Simulation summary

| formula | symmetry | case | theory | remark | DOS near E$_{F}$ (about ±0.2 eV) [states/eV per atom] |
|---|---|---|---|---|---|
| BaMg$_{5}$Pt$_{2}$ | Immm | (0 1 0) surface plane, 12.2 Å thick layer | HSE06 | - | 0.474 |
| AuSn4 | I41/a | (110) surface, 4.4 Å film | PBEsol | doubtful | 0.438 |